Simulation summary

According to r2SCAN molecular dynamics, the recoil ejection of HfF3 from the surface of fluorinated m-HfO2(001) with 7.6 bridging F nm⁻², plus 0.9 nm⁻² O → 2 F replacements (HfF3 (bridging ligands included) given a 23.94 eV kick normal to and out of the surface, 4 Hf-O and 3 F-Hf bonds to the surface, Hf lying 2.30 Å below the top atom, 1.06 nm² lateral cell, 0 K, one MD run, desorbing fragment = kicked atoms with retained ligands, minus any fragments that broke loose) (remark: may be off, as the trajectory didn't conserve energy well) has a rise of the departing fragment (at 276.93 fs) of 6.50 Å.

At the HSE06 level, beryllium on the gallium site adjacent to lithium on the gallium site in β-Ga2O3 (charge-state-specific ground-state geometry) (remark: the supercell may bias an open shell's anisotropy; not checked against measurements) shows a lowest principal value of the elastic dipole (positive if it expands the crystal) (charge -2, Fermi level at the valence band top) of -5.7 eV, a middle principal value of the elastic dipole (positive if it expands the crystal) (charge -2, Fermi level at the valence band top) of -3.4 eV and a highest principal value of the elastic dipole (positive if it expands the crystal) (charge -2, Fermi level at the valence band top) of -0.5 eV.

According to HSE06, germanium on the silicon site adjacent to magnesium on the silicon site in low quartz (O2Si) (charge-state-specific ground-state geometry) (remark: depends on the cell's size; not checked against measurements) has a change in formation energy at a hydrostatic volume change of -1.5% (charge 0) of 87 meV, a change in formation energy at a hydrostatic volume change of +1.5% (charge 0) of -89 meV, a change in formation energy at -2% biaxial strain in the (001) plane (charge 0) of 294 meV, a change in formation energy at +2% biaxial strain in the (001) plane (charge 0) of -329 meV, a change in formation energy at -1% strain under uniaxial stress along [100] in the most favourable orientation (charge 0) of 13 meV and a change in formation energy at +1% strain under uniaxial stress along [100] in the most favourable orientation (charge 0) of -126 meV.

According to HSE06 on r2SCAN geometries, a Ga atom (bonded to 5 O at 1.88 to 2.00 Å) (the higher in coupling of 2 such) in amorphous indium-gallium oxide (1:5 In:Ga) (quenched sample no. 4, free of defects) (remark: such values missed their lab check; a learned potential made the glass) has a quadrupole coupling C_Q of ⁷¹Ga of 8.7 MHz.

According to LAK on r2SCAN geometries, an O atom (bonded to 3 In; 2.77 Å from the defect) at interstitial H (charge -1; as H on metal; nearest metals In at 1.9 Å, In at 2.0 Å, In at 2.8 Å, In at 3.0 Å and In at 3.3 Å) in a-In2O3 (remark: such values missed their lab check; a learned potential made the glass; usually not the lowest form at this charge) has a quadrupole coupling C_Q of ¹⁷O of 4.25 MHz.

According to r2SCAN, zirconium substituting for cobalt at the coincidence interface between Si-terminated CoSi2(111) and Ta-terminated WC-type TaN(0001) (one solute per 0.86 nm² of interface, lattice-matched at 7:12 surface cells with a 10.9° twist, mismatch strain of -2.2% and -2.2% taken up by TaN) (remark: this method missed its lab check; an idealized interface, with no sites tried inside the TaN; the conductor would break within itself first) has a Rice-Wang change in the work of separation per solute atom (negative if embrittling) (solute on the CoSi2 fracture surface) of -0.24 eV and a change in the work of separation per area (solute on the CoSi2 fracture surface) of -0.04 J/m².

According to LAK on r2SCAN geometries, an O atom (bonded to 1 In, 1 Ga and 1 Zn; 3.52 Å from the defect) at an O vacancy (charge +2; the missing O was bonded to 1 In, 2 Ga and 1 Zn; nearest metals In at 2.3 Å, Zn at 2.4 Å, Ga at 2.6 Å, Ga at 2.7 Å and Ga at 3.1 Å) in amorphous In-Ga-Zn-O (In:Ga:Zn = 3:2:1) (remark: such values missed their lab check; a learned potential made the glass) has a quadrupole coupling C_Q of ¹⁷O of 5.35 MHz.

At the r2SCAN+rVV10 level, the reaction O-H* + O-TiBr3* → (O)2TiBr2* + HBr (later ligand exchange; following O-H* + TiBr4 → O-TiBr3* + HBr; the grafted Ti is bonded to one O and one OH of the surface) on anatase TiO2(001) surface hydroxylated with 4.7 singly coordinated (terminal) OH per nm² (1.28 nm² surface cell) (remark: not checked against measurements) shows a reaction energy (to the separated products) of 0.49 eV, a reaction energy (to the adsorbed products, before desorption) of 0.20 eV and a desorption energy of the gaseous product of 0.29 eV.

At the r2SCAN level, a Zn atom (bonded to 4 O; 3.26 Å from the defect) at interstitial H (charge -1; as H on metal; nearest metals Zn at 1.7 Å, Zn at 1.7 Å, Zn at 3.1 Å, Zn at 3.1 Å and Zn at 3.3 Å) in amorphous In-Ga-Zn-O (In:Ga:Zn = 1:3:6) (remark: not checked against measurements; a learned potential made the glass; usually not the lowest form at this charge; without the cell's charged background, about 0.2 eV higher per unit of positive charge; with the core hole its sign may differ) shows an initial-state Zn 1s binding-energy shift (relative to its element's mean in the defect-free film) of -0.32 eV and an initial-state Zn 1s binding-energy shift (relative to the same atom without the defect) of -0.04 eV.

According to r2SCAN+rVV10, the reaction 1/2 O2(g) → O(surface) on diamond(111), with one H on each top C atom, after adsorbing 18.3 O per nm² (0.88 nm² surface cell) (remark: this method missed its lab check on metals) has a mean reaction energy (from zero up to this coverage) of -1.51 eV and a mean reaction energy (from 9.1 per nm² up to this coverage) of -1.17 eV.

According to optB88-vdW//rev-vdW-DF2, AlH3(N(CH3)3) adsorbed on Al-terminated NiAl(100) (remark: the same calculation in rev-vdW-DF2 missed its lab check on binding energies) has a harmonic free energy of adsorption at 10 Pa (200 °C) of -1.36 eV, a harmonic free energy of adsorption at 10 Pa (300 °C) of -1.09 eV and a harmonic free energy of adsorption at 10 Pa (400 °C) of -0.81 eV.

According to r2SCAN molecular dynamics, one impact of a neutral 25 eV H atom on unpassivated a-InGaZnO4 (incidence along the surface normal, lateral distance 0.86 Å to the O atom 2.0 Å below the top and 1.02 Å to the Zn atom 2.0 Å below the top, slab temperature 0 K) (remark: not checked against measurements; the slab is thin for this impact; one trajectory, not a mean; a learned potential made the glass) has a number of the slab's bonds left broken of 0.00.

At the TASK level, the SiO2/4H-SiC(11-20) interface with one nearby Si atom replaced by C (2.0 Å from interface 2 in a-SiO2, coordinated by 1 C and 3 O) (remark: one site in one model; a metastable level in HSE06; includes a wider rearrangement of the stack; not converged with the cell's size; its depth differs with its charge; the same calculation in HSE06 missed its lab check) shows a transition level above valence band of 4H-SiC (-1/-2) of 2.16 eV.

According to r2SCAN, scandium on the gallium site adjacent to silicon on the gallium site in GaN (charge +1, C1 symmetry, atom: the defect's Si, with 4 N as neighbours) has a single-atom (Einstein) wavenumber (stiffest axis, with all other atoms held) of 559 cm-1, a single-atom (Einstein) wavenumber (middle axis, with all other atoms held) of 541 cm-1 and a single-atom (Einstein) wavenumber (softest axis, with all other atoms held) of 524 cm-1.

At the HSE06 on r2SCAN geometries level, an O atom (neighbours Ga at 1.92 Å (which has 5 O), Ga at 1.99 Å (6 O), Ga at 2.11 Å (5 O), In at 2.30 Å (4 O); 3.49 Å from the defect) at an O vacancy holding one H (charge 0; as H on metal; the missing O was bonded to 1 In and 2 Ga; nearest metals Ga at 2.0 Å, Ga at 2.3 Å, In at 2.4 Å, In at 2.7 Å and In at 3.5 Å) in amorphous In-Ga oxide (In:Ga = 1:1) (remark: not checked against measurements; a learned potential made the glass; this form is never the stable one in HSE06) shows an isotropic ¹⁷O hyperfine coupling of -45.3 MHz, a principal ¹⁷O hyperfine value (smallest in size) of -32.2 MHz, a principal ¹⁷O hyperfine value (middle in size) of -32.4 MHz and a principal ¹⁷O hyperfine value (largest in size) of -71.3 MHz.

At the HISS level, phosphorus substituting for silicon with added hydrogen close to the interface between HfO2 and Si(001) (3.1 Å below the upper HfO2/Si(001) interface (interface 1), in the Si) (remark: one site in one model; shallow levels aren't counted; its depth differs with its charge) shows a stable charge across the gap of Si of 2 e.